DD-RSH-CAM + a hydrogenic model with r2SCAN's band mass run on ordered AlSb0.75As0.25 [#215], beryllium on the aluminum site, alloy with an ordered atomic arrangement (remark: spin-orbit coupling matters here, and is left out; this method missed its lab check) finished: acceptor ionization energy (-/0) = 0.06 eV, Ec − ε(-/0) = 1.41 eV
DD-RSH-CAM run on rutile MgF2 [P42/mnm], interstitial Fe (remark: a lower state may be missing; less sure for a partly filled d or f shell; the host's gap may be too wide; the guest may have taken a host atom's site; this method missed its lab check) finished: ε(2-/-) − Ev = 13.91 eV, Ec − ε(2-/-) = 0.31 eV
DD-r2SCAN run on alpha-quartz SiO2 [#154], carbon–carbon complex (C_O–C_O), charge-state-specific ground-state geometry (remark: not checked against measurements) finished: acceptor ionization energy (-/0) = 7.61 eV
DD-r2SCAN run on diamond cubic Si [Fd-3m], O on Si's site, net spin 1 μB at charge +1 and 0 μB at charge 0 (remark: it has rearranged away from the named sites) finished: ε(0/+) − Ev = 0.09 eV, donor ionization energy (0/+) = 1.06 eV [expt.: Si (Fd-3m): defect level below the conduction band = 0.16 eV (for O, donor), defect level below the conduction band = 0.13 eV (for O, donor, formed by heating at 300 to 500 C)]
DD-r2SCAN run on cubic Y2O3, nitrogen on the oxygen site, spin magnetic moments of 2 and 1 μB in charge states +3 and +2, respectively (remark: it has rearranged away from the named sites; one charge is never the lowest (negative U)) finished: ε(2+/3+) − Ev = 1.89 eV, Ec − ε(2+/3+) = 4.93 eV
DD-RSH-CAM run on ordered Hf0.5Zr0.5O2 [#2], rhodium on the hafnium site, alloy with an ordered atomic arrangement (remark: less sure for a partly filled d or f shell) finished: ε(3-/2-) − Ev = 5.12 eV, Ec − ε(3-/2-) = 1.41 eV, ε(5-/3-) − Ev = 5.99 eV, Ec − ε(5-/3-) = 0.53 eV
r2SCAN+rVV10 with spin–orbit coupling run on an adatom of K on free-standing monolayer GaSe (remark: depends on the cell's size; such values missed their lab check) finished: acceptor ionization energy (-/0) = 2.25 eV, Ec − ε(-/0) = 0.32 eV, (0/-1) transition level referenced to vacuum = -3.81 eV
HSE06 run on Aurivillius-phase SrBi2Ta2O9 [Cmc21], B on O's site, on the 8b site with 1 Ta neighbours at a mean 1.89 Å (remark: a charge may not be stable; an unsure finite-size correction; the host's gap is unsure) finished: ε(3-/5+) − Ev = 3.61 eV, Ec − ε(3-/5+) = 0.15 eV
dielectric-dependent range-separated hybrid r2SCAN run on Se-site Zr in free-standing 2H-WSe2 single layer (remark: a charge is only barely stable; such values missed their lab check) finished: acceptor ionization energy (-/0) = 2.57 eV, Ec − ε(-/0) = 0.01 eV, (0/-1) transition level referenced to vacuum = -3.20 eV
HSE06 run on monoclinic HfO2 [P21/c], Ba on Hf's site next to F on O's site, on the O site with 3 Hf neighbours at a mean 2.08 Å, net spin 0 μB at charge +1 and 1 μB at charge 0 (remark: one charge is never the lowest (negative U)) finished: ε(0/+) − Ev = 1.44 eV, donor ionization energy (0/+) = 4.28 eV
r2SCAN+rVV10 on r2SCAN geometries run on an extra Sn atom in amorphous TiO2, mean over cells' lowest sites (remark: not checked against measurements; a learned potential made the glass; a charge between them is left out, as it didn't stay on the guest) finished: ε(2+/4+) − Ev = 2.36 eV
rev-vdW-DF2 run on Ni-adatom defect on free-standing monolayer SnS in the puckered phase (remark: the same atoms are lower as another defect; an unsure charge correction; such values missed their lab check) finished: ε(+/2+) − Ev = -0.05 eV, Ec − ε(+/2+) = 1.56 eV, (+2/+1) transition level referenced to vacuum = -4.85 eV